DFT results

Ruddlesden–Popper Sr3Ru2O7 (Ccce, no. 68) by r²SCAN (remark: the magnetic order is undecided) => net spin moment 0.33 μB/atom
Se3 Si4 Te1 (Pmn2_1, no. 31) by r²SCAN+rVV10 => net spin moment 0.00 μB/atom
Sm2Pd4Ga3 (Cmce) by r²SCAN (remark: 4f moments left out) => net spin moment 0.00 μB/atom
Sc3MgIn intermetallic (Cmcm, no. 63) by r²SCAN+rVV10 (remark: the magnetic order is undecided) => net spin moment 0.16 μB/atom
Ga7Sn8RuF40 (P-1) by r²SCAN (remark: the magnetic order is undecided) => net spin moment 0.02 μB/atom
Hf2CoPd intermetallic (Fm-3m, no. 225) by r²SCAN (remark: the magnetic order is undecided) => net spin moment 0.16 μB/atom
Li5Ni7O12 (P1) by r²SCAN (remark: the magnetic order is undecided) => net spin moment 0.12 μB/atom
Sc2Te3 (R-3m) by r²SCAN+rVV10 => net spin moment 0.00 μB/atom
GdCuZn2 intermetallic (Cmcm, no. 63) by r²SCAN+rVV10 => net spin moment 1.89 μB/atom
Li1 O3 Sb1 (Pnna, no. 52) by r²SCAN => net spin moment 0.00 μB/atom
Ca7Ag16CuTe16 (calcium silver copper telluride) (Cm, no. 8) by HSEsol => net spin moment 0.00 μB/atom
BaCa7Zr12O32 (barium calcium zirconium oxide) (Cm, no. 8) by r²SCAN => net spin moment 0.00 μB/atom